First-principles data

crystal	symmetry	system	theory	result
GeNiZr(001)	P4/nmm	slab thickness = 12.8 Å	HSEsol	mean density of states in a window of roughly ±0.2 eV centred on EF 0.215 states/eV per atom
InNbPt6	P4/mmm	Ti_Nb, sublattice concentration 1/4	r2SCAN	mean density of states in a window of roughly ±0.4 eV centred on EF 0.355 states/eV per atom
Cu4SnZn8	C2/m	-	HISS	mean density of states in a window of roughly ±0.4 eV centred on EF 0.239 states/eV per atom
Pu2Pt	Pnma	-	r2SCAN	magnetic moment 3.87 μB per atom